compound	space group	functional	result	measured
GaIn3Sb4	P-43m	HSE	computed min. direct gap 0.31 eV; density 5.59 g/cm^3; decomposition energy ΔEd (compound minus competing phases) 12 meV/atom	-
In2Se2Te	Cc	HSE	computed min. direct gap 0.96 eV; computed energy gap including spin-orbit interaction 0.90 eV	-
BaCs2O7P2	P2_1/c	HSE	computed min. direct gap 6.60 eV	-
Y2O3	R-3	HSE	computed min. direct gap 5.72 eV	Y2O3 (Ia-3): band gap = 5.6 eV (approximate)
Ag2BeS4Si	I-4	HSE	computed min. direct gap 3.52 eV	-
cobalt(II,III) sulfide	Fd-3m	HSE	computed min. direct gap 2.09 eV	-
BNbO4	I4_1/amd	HSE	computed min. direct gap 4.32 eV; computed energy gap including spin-orbit interaction 4.29 eV	-
La3Al5O12	Ia-3d	HSE06+D3	computed min. direct gap 5.23 eV; computed energy gap including spin-orbit interaction 5.22 eV; density 5.33 g/cm^3; decomposition energy ΔEd (compound minus competing phases) 101 meV/atom	-